First-principles data

CdMgTeSe (P4/mmm, tetragonal) by HSE06 hybrid DFT → electronic DOS in a window of about ±0.2 eV centered on the Fermi energy 0.034 states/eV per atom
AlTaCo2 (P4/mmm, tetragonal) by DFT (PBEsol) → electronic DOS in a window of about ±0.2 eV centered on the Fermi energy 0.719 states/eV per atom, Fermi velocity averaged over the Fermi surface 3.725 10⁵ m/s, Voigt–Reuss–Hill shear modulus 98.86 GPa, modulus of elasticity (Hill average) 257.6 GPa, elastic stiffness coefficient c11 334.4 GPa, elastic stiffness coefficient c12 155.5 GPa
Ir2NpSi2 (P4/nmm, tetragonal), +2.25% uniaxial strain along [001], other dimensions held by HSE06 hybrid DFT (remark: not the ground state) → electronic DOS in a window of about ±0.2 eV centered on the Fermi energy 0.516 states/eV per atom, spin polarization near the Fermi level 15.96 %, highest spin moment of any atom 3.656 μB, energy relative to the unstrained structure 7.677 meV/atom, uniaxial stress (tension positive) 6.364 GPa
GaHf6N (R-3, rhombohedral) by SCAN+rVV10 → electronic DOS in a window of about ±0.2 eV centered on the Fermi energy 0.720 states/eV per atom
AuNi (Pm-3m, cubic) by DFT-LDA → electronic DOS in a window of about ±0.2 eV centered on the Fermi energy 1.177 states/eV per atom, Fermi velocity averaged over the Fermi surface 2.669 10⁵ m/s
Sr2Pd3ZnGe4 (P-4m2), +1% uniaxial strain along [001], other dimensions held by r2SCAN meta-GGA → electronic DOS in a window of about ±0.2 eV centered on the Fermi energy 0.431 states/eV per atom, energy relative to the unstrained structure 0.831 meV/atom, uniaxial stress (tension positive) 1.216 GPa
B11 TiAu (P4/nmm), -1% biaxial strain in the (001) plane by DFT (PBEsol) → electronic DOS in a window of about ±0.2 eV centered on the Fermi energy 0.498 states/eV per atom, Fermi velocity averaged over the Fermi surface 4.119 10⁵ m/s, energy relative to the unstrained structure 1.883 meV/atom, average in-plane stress (σxx + σyy)/2 (tensile > 0) -1.782 GPa
Ge6SiC (P3m1, trigonal), -2.4% biaxial strain in the (0001) plane by TPSS → electronic DOS in a window of about ±0.2 eV centered on the Fermi energy 0.088 states/eV per atom